Calculated properties

GGA-PBE gives SnGe₄Te₅(010) (Cm) (4.2 Å film) (remark: doubtful: it includes the strain energy of another functional's geometry) a surface energy per unit area of 0.14 J/m2. r²SCAN predicts that the (010) facet of SnIn intermetallic (C2/m) (6.7 Å film) has a surface energy per unit area of 0.28 J/m2. vdW-DF-cx predicts that the (10-10) facet of gallium nitride (GaN) (5.5 Å film) has a surface energy per unit area of 1.80 J/m2. GGA-PBEsol predicts that ZnHgSSe(11-20) (P3m1) (8.1 Å film) has a surface energy per unit area of 0.20 J/m2. GGA-PBE predicts that Al₂AsP(11-20) (P3m1) (5.9 Å film) (remark: doubtful: it includes the strain energy of another functional's geometry) has a surface energy per unit area of 0.77 J/m2. GGA-PBEsol gives the (010) facet of iron nickel boride (FeNiB₂) (Pmc2₁) (7.8 Å film) a surface energy per unit area of 3.08 J/m2. rVV10 predicts that the (010) surface of marcasite-type RuSb2 (Pnnm) (16.7 Å film) (remark: doubtful: it includes the strain energy of another functional's geometry) has a surface energy per unit area of 1.28 J/m2. GGA-PBEsol gives the (001) facet of Mg₄Ni₃ intermetallic (C2/m) (16.0 Å film) a surface energy per unit area of 1.23 J/m2. MACE-MPA-0 (machine-learned potential) gives the (10-10) surface of SiC (P63/mmc) (12.4 Å film) a surface energy per unit area of 1.66 J/m2. As measured, SiC (hexagonal, P63mc) has a mean surface energy of 3 J/m². LAK predicts that the (11-20) surface of RbYS2 (R-3m) (8.2 Å film) (remark: doubtful: it includes the strain energy of another functional's geometry) has a surface energy per unit area of 0.69 J/m2. r²SCAN gives the (001) facet of lanthanum yttrium oxide (LaYO₃) (C2/m) (11.4 Å film) a surface energy per unit area of 0.84 J/m2. SevenNet-0 (machine-learned potential) predicts that the (001) surface of WMo2 (Fmmm) (6.7 Å film) has a surface energy per unit area of 2.82 J/m2. PET-OMAD-S+D3(BJ) (machine-learned potential) gives Al₃PSb₂(100) (Imm2) (8.4 Å film) a surface energy per unit area of 0.92 J/m2. GGA-PBEsol predicts that AlGaBiInSb₄(100) (I-4) (9.6 Å film) (remark: doubtful: the cell's symmetry or starting geometry may have kept it from a lower structure) has a surface energy per unit area of 0.43 J/m2. PBEsol+U+D3 predicts that the (0001) facet of silver copper oxide (AgCu₃O₂) (R-3m) (9.2 Å film) has a surface energy per unit area of 0.95 J/m2. PET-OMAD-S (machine-learned potential) predicts that NbTaCN(11-20) (P3m1) (7.5 Å film) has a surface energy per unit area of 3.20 J/m2. r²SCAN predicts that the (11-20) facet of barium silver arsenide (BaAgAs) (P6₃/mmc) (9.0 Å film) has a surface energy per unit area of 0.77 J/m2. GGA-PBEsol predicts that Ru(0001) (17.2 Å film) (remark: doubtful: it includes the strain energy of another functional's geometry) has a surface energy per unit area of 3.06 J/m2. PET-OMat-S (machine-learned potential) gives the (100) facet of Mo₂Ga₅ intermetallic (P4/mbm) (9.1 Å film) a surface energy per unit area of 1.32 J/m2. GGA-PBEsol gives the (001) facet of hafnium titanium nitride (Hf₂TiN₃) (Immm) (4.7 Å film) a surface energy per unit area of 3.21 J/m2. PET-MAD-S 1.6 (machine-learned potential) gives the (010) facet of tantalum vanadium oxide (TaVO₅) (P2₁/m) (7.5 Å film) a surface energy per unit area of 0.58 J/m2. PET-OMat-S (machine-learned potential) predicts that Heusler SnCo₂Ti(110) (6.4 Å film) has a surface energy per unit area of 1.59 J/m2. PBE+D3 gives BAlP₂(11-20) (R3m) (8.8 Å film) (remark: doubtful: it includes the strain energy of another functional's geometry) a surface energy per unit area of 0.88 J/m2. GGA-PBEsol gives ε-TaN(10-10) (P-62m) (16.5 Å film) a surface energy per unit area of 2.97 J/m2. LDA predicts that the (100) facet of titanium silicide (TiSi) (Cmmm) (9.1 Å film) (remark: doubtful: it includes the strain energy of another functional's geometry) has a surface energy per unit area of 2.03 J/m2. PET-OMAD-S+D3(BJ) (machine-learned potential) predicts that the (11-20) surface of Al5P4As (R3m) (3.9 Å film) has a surface energy per unit area of 1.05 J/m2. LDA gives the (100) surface of YPt2Si2 (P4/nmm) (8.4 Å film) (remark: doubtful: it includes the strain energy of another functional's geometry) a surface energy per unit area of 1.62 J/m2. PET-OMAD-S (machine-learned potential) gives the (11-20) surface of HfZrRu2Sb2 (R3m) (6.6 Å film) (remark: doubtful: the cell's symmetry or starting geometry may have kept it from a lower structure) a surface energy per unit area of 1.50 J/m2. MACE-MPA-0 (machine-learned potential) predicts that the (10-10) facet of manganese nickel telluride (MnNiTe₂) (P-3m1) (3.5 Å film) has a surface energy per unit area of 0.34 J/m2. PET-OMAD-S (machine-learned potential) gives the (110) facet of cesium lithium chloride (Cs₂LiCl₃) (Cmcm) (4.2 Å film) a surface energy per unit area of 0.15 J/m2. r²SCAN gives the (101) facet of CoSn₂ intermetallic (I4/mcm) (8.2 Å film) a surface energy per unit area of 0.77 J/m2. GGA-PBEsol predicts that the (001) facet of vanadium niobium tantalum carbide (V₂NbTa₂C₅) (Immm) (7.7 Å film) has a surface energy per unit area of 3.80 J/m2.